Simulation summary

DFT (r2SCAN) predicts that CsPt5SnTe2 (Pmma) (remark: with spin-orbit coupling) has an energy above competing phases of 86 meV/atom.
DFT (r2SCAN) gives ThMg35B72 (P6/mmm) an energy above competing phases of 24 meV/atom, a cohesive energy of 4.91 eV/atom and a states at Fermi level of 0.22 per eV per atom.
DFT (r2SCAN) predicts that Al23GdO48Si5Ti (Pm) has an energy above competing phases of 78 meV/atom.
DFT (r2SCAN) gives Er3Si4Zn4 (C2/m) an energy above competing phases of 35 meV/atom and a states at Fermi level of 0.34 per eV per atom.
DFT (r2SCAN) gives TmV17B36 (P6/mmm) an energy above competing phases of 33 meV/atom and a states at Fermi level of 0.42 per eV per atom.
r²SCAN+U predicts that Li2O12PbTeW2 (P2/c) has an energy above competing phases of 15 meV/atom.
DFT (r2SCAN) predicts that NbO(AsO4) (Pnma) has an energy above competing phases of -44 meV/atom.
r²SCAN+rVV10 predicts that AgAuO4Sc2 (P2/m) has an energy above competing phases of 11 meV/atom.
DFT (r2SCAN) predicts that NiO3Rh (R3c) has an energy above competing phases of 24 meV/atom and a states at Fermi level of 0.20 per eV per atom.
DFT (r2SCAN) predicts that F4HfMgO2Rb2 (P4/mmm) has an energy above competing phases of 79 meV/atom.
r²SCAN+rVV10 gives KV3O8 (potassium trivanadate) (P2_1/m) an energy above competing phases of -8 meV/atom.
r²SCAN+rVV10 predicts that Al5BiMg3Te9 (P1) has an energy above competing phases of 40 meV/atom.
DFT (r2SCAN) gives Li2Ti4N5 (P-3m1) an energy above competing phases of 26 meV/atom and a states at Fermi level of 0.26 per eV per atom.
DFT (r2SCAN) predicts that Ni2PbV (Cmcm) has an energy above competing phases of 123 meV/atom and a states at Fermi level of 0.70 per eV per atom.
r²SCAN+rVV10 gives Pb2Ta2O7 (lead pyrotantalate) (C2) an energy above competing phases of 42 meV/atom.
DFT (r2SCAN) gives Al2BiLaO6 (Cmc2_1) an energy above competing phases of 40 meV/atom.
r²SCAN+rVV10 predicts that BaLa3Sb2 (P4/nmm) (remark: with spin-orbit coupling) has an energy above competing phases of 31 meV/atom.
DFT (r2SCAN) predicts that LaO6SbTi (P2/m) has an energy above competing phases of 21 meV/atom.
DFT (r2SCAN) gives La4Be61Si6 (P321) an energy above competing phases of 34 meV/atom, a cohesive energy of 3.97 eV/atom and a states at Fermi level of 0.13 per eV per atom.
r²SCAN+U gives TlPbY15Ni15O56 (R-3m) an energy above competing phases of 70 meV/atom.
r²SCAN+rVV10 gives As12Nd11Se11 (Pm) an energy above competing phases of 37 meV/atom and a states at Fermi level of 0.06 per eV per atom.
DFT (r2SCAN) gives Al4C4U (I4/m) (remark: with spin-orbit coupling) an energy above competing phases of 52 meV/atom.
DFT (r2SCAN) gives Zr3C2Te (P63/mmc) an energy above competing phases of 13 meV/atom.
HSEsol predicts that Be7PtTe32Zn24 (C2) has an energy above competing phases of 48 meV/atom.